Calculated properties

a-InGaZnO₄ at a low density of 5.53 g/cm³, O atom (neighbours Ga at 2.00 Å (which has 5 O), In at 2.11 Å (4 O), Zn at 2.14 Å (4 O), In at 2.26 Å (5 O); 2.76 Å from the defect) at an O vacancy (charge +2; the missing O was bonded to 2 In, 1 Ga and 1 Zn; nearest metals Ga at 2.0 Å, Zn at 2.0 Å, In at 2.2 Å, In at 2.7 Å and In at 2.8 Å) / LAK on r2SCAN geometries (remark: such values missed their lab check; a learned potential made the glass) / ¹⁷O quadrupolar coupling constant C_Q 2.37 MHz / quadrupole asymmetry parameter η 0.21